First-principles data

| Compound | Symmetry | System | Method | Remark | Result |
|---|---|---|---|---|---|
| OH-terminated amorphous InGaZnO4 (restructured, HCl uptake of 1.7 molecules nm⁻²) | - | removal of one surface atom as H2O(g), lateral cell area of 1.16 nm² | r2SCAN+rVV10 | not checked against measurements; a rebuilt layer, which a real surface needn't reach; an upper bound; one patch of a glass that a learned potential made | E_removal (easiest site found, any ligands from the surface) 1.09 eV |
| the gas-phase dissociative electron attachment e⁻ + CoOBr2 → CoOBr + Br⁻ | - | - | CCSD(T)//ωB97X-D3(BJ) | not checked against measurements; some of this molecule's thresholds have a large triples correction | reaction threshold energy from thermochemistry at 0 K -1.89 eV |
| m-hafnium oxide | - | F_i–Al_Hf, charge -1, spin 1/2, about C1 symmetry, nucleus: O with 3 Hf at 2.06 to 2.13 Å, 2.49 Å from the atom with the most spin | PBEsol on HSE06 geometries | this charge is never the stable one; the sign means little, as η is near 1 | oxygen-17 quadrupole coupling constant (QCC) -0.78 MHz |
| acetone adsorbed on Co(0001), with a full layer of H in fcc hollows | - | adsorbed as the whole molecule, 1.19 per square nanometre | r2SCAN+rVV10 | at best metastable, as a reacted form is lower in r2SCAN+rVV10 | total Bader charge summed over the adsorbate atoms, net of nuclear charge -0.02 e; adsorbate-induced work function change -0.44 eV; absolute net spin population of the adsorbate from Hirshfeld analysis 0.00 μB |
| a single Mo adatom at a close-packed step, with Mg in every second site of its edge, of Mo(110) | - | - | RPBE | the same calculation in r2SCAN+rVV10 missed its lab check on metal adatoms; the adatom is metastable, as it's lower once it enters or rearranges the surface; the added element's arrangement is assumed | adsorption energy at the step foot, relative to the free atom (negative = bound) -5.246 eV |
| aqueous reaction HF + H6O5Si3 (SMILES O[Si]1(O)O[SiH2]O[SiH2]O1) → SiF(OH)2(OSiH2OSiH2OH) | - | 1 M undissociated species in pure water, implicit solvent only | DLPNO-CCSD(T)/CBS//B3LYP-D4 plus ωB97M-V/SMD solvation | checked against only a few measurements; the continuum hydrates HF too weakly | ΔG_rxn at 25 °C -19.2 kJ mol⁻¹ |
| amorphous 5:1:3 indium-gallium-zinc oxide | - | O atom (bonded to 3 In and 1 Zn; 2.79 Å from the defect) at an O vacancy (charge 0; the missing O was bonded to 3 In and 1 Zn; nearest metals Zn at 1.6 Å, In at 2.0 Å, In at 2.2 Å, In at 2.4 Å and In at 3.6 Å) | HSE06 on r2SCAN geometries | such values missed their lab check; a learned potential made the glass; it may ionize in a larger cell | oxygen-17 quadrupolar coupling C_Q -1.91 MHz |
| a-Si3N4 with an areal density of 4.3 per nm² for NH2 and 4.3 per nm² for NH | - | reaction N-H* + Ti(NMe2)4 → N-Ti(NMe2)3* + HNMe2 (Ti(NMe2)4 = tetrakis(dimethylamido)titanium) at a full inhibitor layer of acetylacetone (enol) (bound by Hacac + NH2* → C5H7O2* + NH3; 3.4 per nm²), less one molecule per cell,, 1.16 nm² slab cell, gas phase at 10 Pa | transition-state theory on ωB97M-V//r2SCAN+rVV10 | not checked against measurements; a higher saddle may lie on the way; from a constrained structure, not a true saddle; its edge-sharing tetrahedra may be unusually reactive; one patch of a glass that a learned potential made; the slab has a lower form; with estimated vibrations | activation energy of the reaction from the adsorbed state, from the local Arrhenius slope at 250 °C 2.50 eV; log10 of the rate constant from the adsorbed state in s⁻¹ at 250 °C -11.0; log10 of the backward rate constant (s⁻¹) at 250 °C 8.9; decadic logarithm of the reaction probability per incident molecule at 250 °C -26.1 |
| Ru(EtCp)2 adsorbed on Ge(100)-(2×1), with one Cl on each dimer atom | - | adsorbed as the whole molecule, 0.78 per square nanometre | r2SCAN+rVV10 | the gap nearly closes, so it's sensitive to the cell and method | energy cost of deforming the surface to its adsorbed geometry 0.01 eV; adsorbate preparation energy 0.04 eV; E_int between the deformed adsorbate and surface -0.71 eV; nonlocal dispersion contribution to the adsorption energy -0.49 eV |
| O-precovered Ru(0001) (0.25 ML, hcp sites, 2×2) | - | I atom (in ITi; bonded to Ti) of reacted TiI4 (split into ITi (on O and Ru) and 3 × I (on Ru)), areal coverage of 0.99 per square nanometer | RPBE ΔSCF on r2SCAN+rVV10 geometries | not checked against measurements; other products may be lower | core-level I 3d5/2 binding-energy shift (relative to I bonded to Ti in gaseous titanium tetraiodide, after adding the adsorbate-free surface's work function) -1.95 eV |
| zirconia | Pca2_1, no. 29 | point defect Ni_i, μ_i = μ_i(pure element) for every species | r2SCAN with HSE06 band edges | a lower state may be missing; not checked against measurements | formation energy for E_F in the middle of the band gap 2.56 eV; energetically most favorable charge state, Fermi level halfway between VBM and CBM 1 e |
| AlH(CH2CHCH2)* fragmentation step giving AlH* + CH2CHCH2* on an IrAl(110) slab with an Al/Ir mixed termination | - | - | harmonic transition-state theory on rev-vdW-DF2 | this method missed its lab check on barriers | log10 of the forward rate constant in s⁻¹ at 200 °C 7.5; log10 of the forward rate constant in s⁻¹ at 300 °C 8.4; log10 of the forward rate constant in s⁻¹ at 400 °C 9.1; lg(k_rev/s⁻¹) at 300 °C, site-normalised, unit coverages 6.0 |
| O-vacancy complex with 2 N in place of 2 neighboring O, near the interface between amorphous Al2O3 and the amorphous InGaZnO4 beneath it | - | 5.1 Å into the a-Al2O3 from interface 1 | HSE06 | one site in one model | total spin magnetic moment (q = +4) 2 μB; largest local magnetic moment by Hirshfeld analysis, on N, charge state +4 1.09 μB |
| NH3-promoted aqueous-phase hydrolysis of the Ge-Si linkage in the GeH2(SiH3)-SiH3 cluster representing SiGe | - | 3 extra explicit H2O, [etchant] = 1 M, direct route, no adduct | PBE0-D3(BJ)/SMD//B3LYP-D4 | this method missed its lab check | Gibbs free energy of association of the separated reactants into the reactant complex at 25 °C 27.6 kJ mol⁻¹; ΔG(INT) relative to isolated reactants (bond cleaved, new group on central atom, T = 25 °C) 137.3 kJ mol⁻¹; Gibbs free energy of the second transition state (H transfer) relative to the separated reactants at 25 °C 142.0 kJ mol⁻¹; ΔG(separated reactants → product complex) at 25 °C 46.8 kJ mol⁻¹ |
| CH2OH* → HCHO* + H* on the Si-terminated Mo3Si(110) surface | - | - | harmonic transition-state theory on RPBE//rev-vdW-DF2 | - | log10 of the forward rate constant in s⁻¹ at 200 °C 5.8; log10 of the forward rate constant in s⁻¹ at 300 °C 7.0; log10 of the forward rate constant in s⁻¹ at 400 °C 7.9; lg(k_rev/s⁻¹) at 300 °C, site-normalised, unit coverages 7.8 |
| amorphous In-Ga oxide (In:Ga = 3:1) | - | O atom (bonded to 2 In and 1 Ga; 3.44 Å from the defect) at an O vacancy (charge 0; the missing O was bonded to 2 In and 1 Ga; nearest metals Ga at 1.6 Å, In at 2.2 Å, In at 2.6 Å, Ga at 3.0 Å and In at 3.6 Å) | r2SCAN | not checked against measurements; a learned potential made the glass; with the core hole its sign may differ | initial-state ΔBE(O 1s) vs. the O mean in the defect-free film 0.18 eV; initial-state oxygen 1s core-electron binding energy minus that of the same atom without the defect -0.02 eV |
| Si0.25Ge0.75 (001) surface, 2×1 reconstruction, no adsorbates | - | reaction Si2H6(g) → Si2H5* + H* (dissociative adsorption) at the two atoms of one dimer (bare Si and bare Si), 2.51 nm² slab cell | r2SCAN+rVV10 | not checked against measurements; one random arrangement of the alloy | pre-reaction adsorption energy, negative when bound -0.51 eV; E_rxn (product vs. separated reactants) -2.47 eV |
| Σ7 (21-30)[0001] symmetric tilt grain boundary in AlB2-type TiB2 | - | - | RPBE | not checked against measurements | ideal work of separation 5.15 J m-2 |
| perovskite-type CaSnO3 | - | Pnma (No. 62), zero-stress lattice, pseudocubic setting a ≤ b ≤ c, mechanically clamped single domain at 0 K | r2SCAN+rVV10 with its own Born charges and ε∞ | - | ε_s along a 20.3; static relative permittivity along the b axis 13.3; zero-frequency relative permittivity for E ∥ c 13.3 |
| XeF2/Ti(0001), clean surface | - | coverage 0.84 per nm², reacted: split into Xe (unbound) and 2 × F (on Ti), 2 Xe-F bonds opened | r2SCAN+rVV10 | this method missed its lab check; the slab's magnetism is unchecked; the slab's magnetism is probably much exaggerated | reactive chemisorption energy, gas-phase reference (negative = exothermic) -10.19 eV |
| gas-phase electron–SnBrI3 collision process yielding the SnI3⁺ fragment ion, a neutral Br atom and 2 free electrons | - | - | ωB97M-V//ωB97X-D3(BJ) | not checked against measurements | reaction threshold energy from thermochemistry at 0 K 10.55 eV |
| native oxide of tungsten, modeled as amorphous WO3 with 4.1 OH per nm² | - | reaction O-H* + HfCl4 → O-HfCl3* + HCl at a full inhibitor layer of (dimethylamino)trimethylsilane (bound by SiMe3(NMe2) + H* → SiC3H9* + C2H7N; 2.7 per nm²), 1.46 nm² slab cell, gas phase at 10 Pa | transition-state theory on optB88-vdW//r2SCAN+rVV10 | not checked against measurements; from a constrained structure, not a true saddle; one patch of a glass that a learned potential made; the true top may be higher; with estimated vibrations | activation energy of the reaction from the adsorbed state, from the local Arrhenius slope at 250 °C 1.73 eV; log10 of the rate constant from the adsorbed state in s⁻¹ at 250 °C -4.9; decadic logarithm of the reaction probability per incident molecule at 250 °C -17.2 |
| clean TiN(100) vs. a-SiO2 with 4.1 OH/nm² | - | initial uptake of MoO2Br2 after the inhibitor bis(dimethylamino)dimethylsilane (100 Pa; a layer with a one-molecule gap in each cell wherever it stays), precursor pressure of 10 Pa | transition-state theory on rev-vdW-DF2//r2SCAN+rVV10 (no better than guessing on published processes) | this method missed its lab check on sticking probabilities; first steps on ideal surfaces, not a film's selectivity; one patch of a glass that a learned potential made; the slab has a lower form; this approach missed its lab check on selectivity | orders of magnitude in uptake-rate ratio, TiN(100) over SiO2, at 250 °C 6.5 |
| elementary step CH2NH* + * → CHNH* + H* on C54-TiSi2(111) with Si termination | - | - | r2SCAN+rVV10//rev-vdW-DF2 | not checked against measurements | ΔE_rxn (species adsorbed separately) 0.16 eV |